{"compound": "F-covered α-cristobalite SiO2(101), 4.9 F per nm²", "system": "etch step (*O)SiF3 + F2(g) → *OF + SiF4(g) (F2 breaking the last Si-O back bond; once the site has reacted with 2 HF), surface unit cell of 1.63 nm²", "method": "rev-vdW-DF2//r2SCAN+rVV10", "remark": "not checked against measurements", "pre-reaction adsorption energy, negative for a bound state [eV]": -0.09, "reaction energy at infinite separation of both reactants and products [eV]": -1.08}
{"compound": "Si0.5Ge0.5(100)-(2×1), with one H on each dimer atom", "system": "etch step (*GeH)(*Si)2SiH + HF(g) → (*Si)2SiHF + *GeH2 (HF breaking the Si-Ge dimer bond), at the Si that starts bonded to H at 1.49, Si at 2.35, Si at 2.36 and Ge at 2.46 Å, whose 2.46 Å bond breaks, 1.22 nm² cell", "method": "HSE06-D3(BJ)//r2SCAN+rVV10 with a ωB97M-V cluster correction", "remark": "not checked against measurements; one random arrangement of the alloy", "pre-reaction adsorption energy (negative = favorable) [eV]": -0.14, "energy of reaction (infinitely separated reactants to product) [eV]": -1.20}
{"compound": "Si(100)-(2×1), with one OH and one H on each dimer, and every OH on the same side of the row", "system": "etch step (*Si)2(*SiH)Si(OH) + H2O(g) → (*Si)(*SiH)Si(OH)2 + *SiH (H2O breaking the Si-Si back bond), 1.18 nm² cell", "method": "ωB97M-V//r2SCAN+rVV10", "remark": "not checked against measurements", "pre-reaction adsorption energy, negative for a bound state [eV]": -0.63, "product energy with respect to the separated reactants [eV]": -0.63}